First-principles data

The (112) facet of Al3Nb12Ta in Pmmm, no. 47 was studied in r2SCAN, where its work function Φ equals 3.8 eV.

Within r2SCAN, the (20-21) facet of Ru3Mn in P6_3/mmc, no. 194 is found to have a work function Φ of 4.7 eV.

Within r2SCAN, the (114) facet of Ga8Tb3 in C2/m, no. 12 is found to have a work function Φ of 4.1 eV.

Within r2SCAN, the (121) facet of Zn4Cu4Sr3 in Immm, no. 71 is found to have a work function Φ of 3.0 eV.

Within r2SCAN+rVV10, the (100) facet of Sn4SbTe3 in I4/mmm, no. 139 is found to have a work function Φ of 4.4 eV.

Within r2SCAN+rVV10, the (0001) facet of Pt2La4I3 in P-3m1, no. 164 is found to have a work function Φ of 4.6 eV.

Within r2SCAN, the (211) facet of cobalt metal in Fm-3m, no. 225 is found to have a work function Φ of 4.6 eV. When Co (fcc, Fm-3m) is measured, the work function is 5 eV.

Within PBEsol, the (311) facet of cobalt digermanide in Cmce, no. 64 (ISPIN = 1) is found to have a work function Φ of 4.7 eV.

Within r2SCAN, the (0001) surface of Mg2RhSi in P63/mmc is found to have a work function Φ of 2.6 eV.

The (20-21) facet of NiAs-type IrSb was studied in r2SCAN, where its work function Φ equals 4.7 eV.

The (100) facet of IrMo5Ta6 in Immm, no. 71 was studied in r2SCAN, where its work function Φ equals 4.6 eV.

The (110) surface of MnIrBr6 in C2/m was studied in r2SCAN, where its work function Φ equals 6.3 eV.